Simulation summary

MoFeP (010) [Pnma], 3.6 Å thick / PBE (remark: doubtful) / electron work function 4.71 eV
ThPt2Si2 [P4/nmm], Si_i^{0} center, 30-atom simulation cell, with respect to the elemental phases / MACE-MPA-0 (machine-learned potential) / formation energy 2.90 eV
maslovite (PtBiTe) / MACE-MPA-0 (machine-learned potential) / ΔE_f -0.37 eV/atom
Al2InGaTeSe3, Pb_Al center (next to 1 Ga and 3 Se) in a sheet, substitution level 1/8 / PBEsol+D3(BJ) / calculated largest gap near E_F 1.084 eV / calculated HOMO-LUMO energy gap ΔE_HL 0.000 eV
GeSe, atomically thin sheet, in-plane strain ε_xx = ε_yy = +0.75% / PBE / EA 4.48 eV
SnSiO4 (010) [P21212], 7.4 Å thick / r²SCAN / ionization potential (IP) 7.30 eV
BaSeS [Cc] / PBE (remark: doubtful) / static relative permittivity 11.8
CuGaTe2 [R3m], Pb_Cu center, substitution level 1/7 / PET-OMat-S (machine-learned potential) / substitution energy 0.82 eV
L11 NiCu [R-3m] / EAM (force field) / average volume per atom 11.4 Å3/atom
InGaS2 [R3m], atomically thin sheet, 3-layer slab / HSE06@PBE (remark: doubtful) / EA 4.75 eV
WC-type NbN, V_Nb^{0} center, Nb-rich limit, 36-atom supercell / r2SCAN+rVV10 (remark: doubtful: it includes the strain energy of another functional's geometry) / formation energy 3.64 eV
WMoCuAl5 [P4/mmm], V_Cu^{0} center, 32-atom simulation cell, with respect to the elemental phases / SevenNet-l3i5 (machine-learned potential) / formation energy 1.12 eV